Computed values

We ran LC-ωPBE-D3(BJ)/SMD//B3LYP-D4 on peracetic acid (PAA) oxidation of the Si–Si bond of the Si model cluster SiH(SiH3)F–SiH3 in aqueous solution (microsolvated by 3 additional H2O, c(etchant) = 1 mol/L, oxidation in multiple steps) (remark: this method missed its lab check; the change with temperature is unreliable) and found that its log10 of the Eyring rate per bond in s⁻¹ (80 °C, 1 mol/L of etchant) is -2.6.

When the oxidation of a model Si(100) site by HO2⁻ in water (Si-Si bond of SiF2-Si, edge of a Si10 cage with H caps) (microsolvated by 3 additional H2O, c(etchant) = 1 mol/L, oxidation in multiple steps) is calculated with PBE0-D3(BJ)/SMD//B3LYP-D4 (remark: this method missed its lab check; the change with temperature is unreliable; rough, as its top isn't a saddle), the log10 of the Eyring rate per bond in s⁻¹ (80 °C, 1 mol/L of etchant) is 6.0.

We ran LC-ωPBE-D3(BJ)/SMD//B3LYP-D4 on H2SO4 attack on an Al(OH)2(H2O)-NHAl(OH)2(H2O) cluster representing AlN with Al–N bond rupture in aqueous medium (microsolvated by 3 additional H2O, c(preassociated etchant) = 1 mol/L, entering ligand first adds to the metal center) (remark: this method missed its lab check; the change with temperature is unreliable; the metal has fewer neighbors than in many solids, so may react far more easily than its film; the metal may hold too few waters; ωB97M-V's barriers on metals are below measured ones; forms with a further bridge, which can be much lower, were left out) and found that its log10 of the Eyring rate per bond in s⁻¹ (80 °C, 1 mol/L of preassociated etchant) is -0.6 and its log10 of the Eyring rate per bond in s⁻¹ (160 °C, 1 mol/L of preassociated etchant) is 2.2.

We ran LC-ωPBE-D3(BJ)/SMD//B3LYP-D4 on the aqueous cleavage of the Sn-O bond of Sn(OH)3-OZn(OH)(H2O)2 (a cluster model of an oxide of In, Ga, Zn or Sn, such as IGZO or ITO) by F⁻ (3 extra explicit H2O, [etchant] = 1 M, incoming ligand coordinates to the metal first) (remark: this method missed its lab check; the change with temperature is unreliable; the metal has fewer neighbors than in many solids, so may react far more easily than its film; the metal may hold too few waters; ωB97M-V's barriers on metals are below measured ones; forms with a further bridge, which can be much lower, were left out) and found that its log10 of the Eyring rate per bond in s⁻¹ (80 °C, 1 mol/L of etchant) is 4.8.